Computed values

Calculations on an ordered monolayer of the thiol C6H6S (R-SH → RS* + ½ H2, R = phenyl) on bare Nb(110) (3.72 molecules per nm², 2 per cell) with optB88-vdW on rev-vdW-DF2 geometries (remark: this kind of calculation missed its lab check; such changes were mostly too negative; noisy by about 0.05 eV; a ring has leant over, and binds through its carbons) yield a work function shift relative to the uncoated surface of -1.56 eV.
Calculations on an ordered monolayer of the silanetriol C8H20O3Si (O-H* + R-Si(OH)3 → O-Si(OH)2R* + H2O, R = octyl) on hydroxylated (1-102) surface of α-Al2O3, with 4.1 terminal and 4.1 bridging OH per square nanometre (4.11 molecules/nm², 1 per cell) with rev-vdW-DF2 (remark: this kind of calculation missed its lab check; such changes were mostly too negative; the silanes aren't cross-linked; protons moved, so the layer isn't quite the equation's product) yield a work function shift relative to the uncoated surface, from the vacuum potential step in the absence of band bending of 0.90 eV.
Calculations on an ordered monolayer of the phosphonic acid C6H7O3P (R-PO(OH)2 → RPO3H* + ½ H2, R = phenyl) on clean silver (111) surface (3.97 molecules/nm², 2 per cell) with optB88-vdW on rev-vdW-DF2 geometries (remark: this kind of calculation missed its lab check; such changes were mostly too negative; noisy by about 0.05 eV) yield a work function shift relative to the uncoated surface of -0.62 eV.
With rev-vdW-DF2, we obtain for an ordered monolayer of the thiol C6H6S (R-SH → RS* + ½ H2, R = phenyl) on pristine ZrN(100) (4.77 molecules/nm², 2 per cell) (remark: this kind of calculation missed its lab check; such changes were mostly too negative) a work function shift relative to the uncoated surface of 0.88 eV.
Calculations on an ordered monolayer of the thiol C6H6S (R-SH → RS* + ½ H2, R = phenyl) on bare CoSi2(111), ending in a Si-Co-Si trilayer (4.1 molecules/nm², 2 per cell) with rev-vdW-DF2 (remark: this kind of calculation missed its lab check; such changes were mostly too negative) yield a work function shift relative to the uncoated surface of -1.75 eV.
With BEEF-vdW on rev-vdW-DF2 geometries, we obtain for an ordered monolayer of the carboxylic acid C8H8O2 (R-COOH → RCOO* + ½ H2, R = benzyl) on clean iridium (111) surface (3.93 molecules/nm², 2 per cell) (remark: this kind of calculation missed its lab check; such changes were mostly too negative) a work function shift relative to the uncoated surface of -1.66 eV.
Calculations on an ordered monolayer of the carboxylic acid C8H8O2 (R-COOH → RCOO* + H*, R = benzyl, H* on a surface anion) on clean rutile SnO2(110) slab (2.33 molecules/nm², 1 per cell) with BEEF-vdW on rev-vdW-DF2 geometries (remark: this kind of calculation missed its lab check; sensitive to the slab's thickness; such changes were mostly too negative) yield a work function shift relative to the uncoated surface, from the vacuum potential step in the absence of band bending of -2.14 eV.
Calculations on an ordered monolayer of the phosphonic acid C12H24F3O3P (R-PO(OH)2 → RPO3H* + H*, R = 12,12,12-trifluorododecyl, H* on a surface anion) on bare wurtzite ZnO(10-10) (3.98 molecules/nm², 2 per cell) with BEEF-vdW on rev-vdW-DF2 geometries (remark: this kind of calculation missed its lab check; such changes were mostly too negative; protons moved, so the layer isn't quite the equation's product) yield a work function shift relative to the uncoated surface, from the vacuum potential step in the absence of band bending of 0.89 eV.
With BEEF-vdW on rev-vdW-DF2 geometries, we obtain for an ordered monolayer of the carboxylic acid C7H6O2 (R-COOH → RCOO* + ½ H2, R = phenyl) on clean tantalum (110) surface (3.72 molecules/nm², 2 per cell) (remark: this kind of calculation missed its lab check; such changes were mostly too negative; a carboxylate has bent over, and binds through its carbon too) a work function shift relative to the uncoated surface of -1.19 eV.
With optB88-vdW on rev-vdW-DF2 geometries, we obtain for an ordered monolayer of the aminosilane C16H21NSi (O-H* + R-SiMe2(NMe2) → O-SiMe2R* + HNMe2, R = biphenyl-4-yl) on 4H-SiC(0001), with one OH on each top Si atom (2.44 molecules/nm², 1 per cell) (remark: this kind of calculation missed its lab check; on the hexagonally stacked one of this polytype's two terraces; such changes were mostly too negative; the uncoated slab has two close forms, which differ in work function) a work function shift relative to the uncoated surface, from the vacuum potential step in the absence of band bending of -0.07 eV.
With r²SCAN+rVV10 on rev-vdW-DF2 geometries, we obtain for an ordered monolayer of the thiol C10H5F17S (R-SH → RS* + H*, R = 1H,1H,2H,2H-perfluorodecyl, H* on a surface anion) on bare MgO(100) (3.25 molecules per nm², 2 per cell) (remark: this kind of calculation missed its lab check; such changes were mostly too negative; protons moved, so the layer isn't quite the equation's product) a work function shift relative to the uncoated surface, from the vacuum potential step in the absence of band bending of 1.78 eV.
Calculations on an ordered monolayer of the aminosilane C10H12F5NSi (O-H* + R-SiMe2(NMe2) → O-SiMe2R* + HNMe2, R = pentafluorophenyl) on silanol-terminated alpha-quartz SiO2(0001) (9.7 OH nm⁻², all geminal) (1.95 molecules/nm², 2 per cell) with rev-vdW-DF2 (remark: this kind of calculation missed its lab check; such changes were mostly too negative) yield a work function shift relative to the uncoated surface, from the vacuum potential step in the absence of band bending of -0.16 eV.
Calculations on an ordered monolayer of C6H6O (R-OH → RO* + H*, R = phenyl, H* on a surface anion) on clean rutile GeO2(110) slab (3.74 molecules/nm², 2 per cell) with r²SCAN+rVV10 on rev-vdW-DF2 geometries (remark: this kind of calculation missed its lab check; sensitive to the slab's thickness; such changes were mostly too negative) yield a work function shift relative to the uncoated surface, from the vacuum potential step in the absence of band bending of -1.35 eV.
Calculations on an ordered monolayer of the carboxylic acid C13H26O2 (R-COOH → RCOO* + H*, R = dodecyl, H* on a surface anion) on bare RuO2(110) (3.4 molecules per nm², 2 per cell) with optB88-vdW on rev-vdW-DF2 geometries (remark: this kind of calculation missed its lab check; r2SCAN+rVV10's magnetism here may be an artefact; such changes were mostly too negative; noisy by about 0.05 eV; without spin, though the layer may be magnetic) yield a work function shift relative to the uncoated surface of -0.84 eV.
With BEEF-vdW on rev-vdW-DF2 geometries, we obtain for an ordered monolayer of the carboxylic acid C7H6O2 (R-COOH → RCOO* + H*, R = phenyl, H* on a surface anion) on bare β-Ga2O3(010) (4.37 molecules per nm², 3 per cell) (remark: this kind of calculation missed its lab check; such changes were mostly too negative) a work function shift relative to the uncoated surface, from the vacuum potential step in the absence of band bending of -2.09 eV.
With r²SCAN+rVV10 on rev-vdW-DF2 geometries, we obtain for an ordered monolayer of the carboxylic acid C7HF5O2 (R-COOH → RCOO* + ½ H2, R = pentafluorophenyl) on clean tungsten (110) surface (3.54 molecules/nm², 2 per cell) (remark: this kind of calculation missed its lab check; such changes were mostly too negative; a carboxylate has bent over, and binds through its carbon too) a work function shift relative to the uncoated surface of -0.23 eV.
With r²SCAN+rVV10 on rev-vdW-DF2 geometries, we obtain for an ordered monolayer of the phosphonic acid C11H25O4P (R-PO(OH)2 → RPO3H* + H*, R = 11-hydroxyundecyl, H* on a surface anion) on bare AlN(10-10) (2.59 molecules per nm², 2 per cell) (remark: this kind of calculation missed its lab check; such changes were mostly too negative; protons moved, so the layer isn't quite the equation's product) a work function shift relative to the uncoated surface, from the vacuum potential step in the absence of band bending of 0.72 eV.
Calculations on an ordered monolayer of the thiol C12H26S (R-SH → RS* + ½ H2, R = dodecyl) on adsorbate-free β-phase Mo2N(001) (5.54 molecules/nm², 1 per cell) with BEEF-vdW on rev-vdW-DF2 geometries (remark: this kind of calculation missed its lab check; r2SCAN+rVV10's magnetism here may be an artefact; such changes were mostly too negative) yield a work function shift relative to the uncoated surface of -0.51 eV.
Calculations on an ordered monolayer of the alkyne C20H38 (R-C≡CH → RCC* + ½ H2, R = octadecyl) on clean platinum (111) surface (4.28 molecules/nm², 2 per cell) with BEEF-vdW on rev-vdW-DF2 geometries (remark: this kind of calculation missed its lab check; such changes were mostly too negative; includes a rearrangement of the surface) yield a work function shift relative to the uncoated surface of -2.02 eV.
With rev-vdW-DF2, we obtain for an ordered monolayer of the phosphonic acid C4H11O3P (R-PO(OH)2 → RPO3H* + ½ H2, R = butyl) on pristine RuAl(110) (3.99 molecules/nm², 1 per cell) (remark: this kind of calculation missed its lab check; r2SCAN+rVV10's magnetism here may be an artefact; such changes were mostly too negative) a work function shift relative to the uncoated surface of -1.06 eV.
With optB88-vdW on rev-vdW-DF2 geometries, we obtain for an ordered monolayer of the alkyne C20H38 (Si-H* + R-C≡CH → Si-CH=CHR*, R = octadecyl) on (110) face of Si with one Si–H bond per top-layer atom (4.79 molecules/nm², 2 per cell) (remark: this kind of calculation missed its lab check; such changes were mostly too negative) a work function shift relative to the uncoated surface, from the vacuum potential step in the absence of band bending of -0.96 eV.
Calculations on an ordered monolayer of the thiol C8H18S (R-SH → RS* + ½ H2, R = octyl) on bare Re(0001) (5.08 molecules per nm², 1 per cell) with optB88-vdW on rev-vdW-DF2 geometries (remark: this kind of calculation missed its lab check; such changes were mostly too negative; noisy by about 0.05 eV) yield a work function shift relative to the uncoated surface of -1.67 eV.
Calculations on an ordered monolayer of the phosphonic acid C12H24F3O3P (R-PO(OH)2 → RPO3H* + ½ H2, R = 12,12,12-trifluorododecyl) on clean nickel (111) surface (4.81 molecules/nm², 1 per cell) with r²SCAN+rVV10 on rev-vdW-DF2 geometries (remark: this kind of calculation missed its lab check; such changes were mostly too negative) yield a work function shift relative to the uncoated surface of 0.81 eV.
Calculations on an ordered monolayer of the alcohol C10H5F17O (R-OH → RO* + ½ H2, R = 1H,1H,2H,2H-perfluorodecyl) on clean cobalt (0001) surface (3.17 molecules/nm², 1 per cell) with rev-vdW-DF2 (remark: this kind of calculation missed its lab check; such changes were mostly too negative) yield a work function shift relative to the uncoated surface of -0.61 eV.
Calculations on an ordered monolayer of the alcohol C4H10O (R-OH → RO* + ½ H2, R = butyl) on bare Mo(110) (4.77 molecules per nm², 1 per cell) with optB88-vdW on rev-vdW-DF2 geometries (remark: this kind of calculation missed its lab check; such changes were mostly too negative; noisy by about 0.05 eV) yield a work function shift relative to the uncoated surface of -2.09 eV.
With BEEF-vdW on rev-vdW-DF2 geometries, we obtain for an ordered monolayer of the sulfonic acid C8H18O3S (R-SO3H → RSO3* + H*, R = octyl, H* on a surface anion) on bare rutile TiO2(110) (3.49 molecules per nm², 2 per cell) (remark: this kind of calculation missed its lab check; sensitive to the slab's thickness; such changes were mostly too negative) a work function shift relative to the uncoated surface, from the vacuum potential step in the absence of band bending of -0.48 eV.
With optB88-vdW on rev-vdW-DF2 geometries, we obtain for an ordered monolayer of the carboxylic acid C13H26O2 (R-COOH → RCOO* + ½ H2, R = dodecyl) on bare Ti(0001) (3.85 molecules per nm², 2 per cell) (remark: this kind of calculation missed its lab check; r2SCAN+rVV10's magnetism here may be an artefact; such changes were mostly too negative; noisy by about 0.05 eV; a carboxylate has bent over, and binds through its carbon too; without spin, though the layer may be magnetic) a work function shift relative to the uncoated surface of -1.39 eV.
Calculations on an ordered monolayer of the thiol C8H18S (R-SH → RS* + H*, R = octyl, H* on a surface anion) on bare tetragonal SrTiO3(001), TiO2-ended (3.3 molecules/nm², 1 per cell) with BEEF-vdW on rev-vdW-DF2 geometries (remark: this kind of calculation missed its lab check; such changes were mostly too negative) yield a work function shift relative to the uncoated surface, from the vacuum potential step in the absence of band bending of 0.35 eV.
With BEEF-vdW on rev-vdW-DF2 geometries, we obtain for an ordered monolayer of the amine C18H39N (R-NH2 → RNH2*, R = octadecyl) on bare WC(0001), ending in W (4.55 molecules/nm², 1 per cell) (remark: this kind of calculation missed its lab check; such changes were mostly too negative) a work function shift relative to the uncoated surface of -2.78 eV.
Calculations on an ordered monolayer of the alcohol C8H18O (R-OH → RO* + ½ H2, R = octyl) on bare TiN(100) (4.48 molecules per nm², 2 per cell) with rev-vdW-DF2 (remark: this kind of calculation missed its lab check; such changes were mostly too negative) yield a work function shift relative to the uncoated surface of 0.28 eV.
With optB88-vdW on rev-vdW-DF2 geometries, we obtain for an ordered monolayer of the phosphonic acid C12H27O3P (R-PO(OH)2 → RPO3H* + ½ H2, R = dodecyl) on bare Pd(111) (3.81 molecules per nm², 1 per cell) (remark: this kind of calculation missed its lab check; r2SCAN+rVV10's magnetism here may be an artefact; such changes were mostly too negative; noisy by about 0.05 eV) a work function shift relative to the uncoated surface of -1.18 eV.
Calculations on an ordered monolayer of the phosphonic acid C10H6F17O3P (R-PO(OH)2 → RPO3H* + ½ H2, R = 1H,1H,2H,2H-perfluorodecyl) on bare NiAl(110) (3.46 molecules per nm², 2 per cell) with BEEF-vdW on rev-vdW-DF2 geometries (remark: this kind of calculation missed its lab check; such changes were mostly too negative) yield a work function shift relative to the uncoated surface of -0.34 eV.